{"formula": "NSTa", "sg": "P63mc", "xc": "r2SCAN+rVV10", "ΔE_f [eV atom⁻¹]": -1.13}
{"formula": "BiO6RuSr2", "sg": "P21/c", "xc": "r2SCAN meta-GGA", "ΔE_f [eV atom⁻¹]": -2.04}
{"formula": "MnAs", "sg": "I4/mmm", "xc": "r2SCAN meta-GGA", "calculated lowest direct bandgap [eV]": 0.11}
{"formula": "N2O2Si2Sr", "sg": "Cmc21", "xc": "r2SCAN+rVV10", "mass per unit volume [g/cm3]": 3.96, "energy relative to the most stable decomposition products [meV atom⁻¹]": 26, "energy of cohesion [eV atom⁻¹]": 6.16, "experiment": "N2O2Si2Sr (P1): density 3.77 g/cm³ (Eu2+-activated phosphor)"}
{"formula": "CoCs3FeO5", "sg": "Ama2", "xc": "r2SCAN+U", "highest magnetic moment on any atom [μ_B]": 3.50, "μ_0M_s [T]": 0.00, "magnetic energy difference ΔE = E_other − E_FM (lowest-energy other order) [meV per magnetic atom]": -378}
{"formula": "strontium tantalum oxynitride", "sg": "P212121", "xc": "r2SCANh", "calculated energy band gap [eV]": 2.05, "experiment": "SrTaO2N (perovskite, I4/mcm): optical gap 2.1 eV (powder, from absorption onset wavelength, diffuse reflectance)"}
{"formula": "Al2Li2MoRe", "sg": "P4/nmm", "xc": "r2SCAN meta-GGA", "ΔE_f [eV atom⁻¹]": -0.20}
{"formula": "Co5Ga3", "sg": "Pbam", "xc": "PBEsol+Gutzwiller", "mass enhancement in the Gutzwiller approximation": 1.30, "Sommerfeld coefficient γ per formula unit in the Gutzwiller approximation [mJ/(mol K²)]": 43.7, "Gutzwiller rms local moment √⟨m_z²⟩ at the most magnetic site [μ_B]": 1.59}
{"formula": "KO6P2Sc", "sg": "P-31c", "xc": "r2SCAN meta-GGA", "average volume per atom [Å³ per atom]": 13.7}
{"formula": "Ba2Ge3Zn", "sg": "P6/mmm", "xc": "r2SCAN meta-GGA", "ΔE_f [eV atom⁻¹]": -0.60}
{"formula": "ordered Sr0.5Ca0.5AgP", "sg": "P63/mmc", "xc": "HSE06 hybrid DFT", "calculated lowest direct bandgap [eV]": 0.61, "mass per unit volume [g/cm3]": 5.03, "energy relative to the most stable decomposition products [meV atom⁻¹]": 36}
{"formula": "LiNbO3-type zinc metagermanate", "sg": "R3c", "xc": "HSE06 hybrid DFT", "calculated lowest direct bandgap [eV]": 3.72, "mass per unit volume [g/cm3]": 6.53, "energy relative to the most stable decomposition products [meV atom⁻¹]": 110}
{"formula": "InMoO7V", "sg": "P63", "xc": "r2SCAN meta-GGA", "calculated lowest direct bandgap [eV]": 3.73}
{"formula": "F2KN3P2", "sg": "P31m", "xc": "r2SCAN meta-GGA", "ΔE_f [eV atom⁻¹]": -1.51}
{"formula": "ordered Cs1.4Rb0.6Se", "sg": "I-4m2", "xc": "DFT (PBE)", "average volume per atom [Å³ per atom]": 49.4}
{"formula": "Ba4La2Ni3O10", "sg": "Fmmm", "xc": "the learned potential PET-OMATPES, at its own relaxed structure and not DFT's", "MLIP equilibrium volume V_0 [Å³ per atom]": 15.70, "ML-potential formation energy at its own relaxed geometry [eV atom⁻¹]": -2.484, "energy above hull after MLIP-only relaxation [meV atom⁻¹]": 119}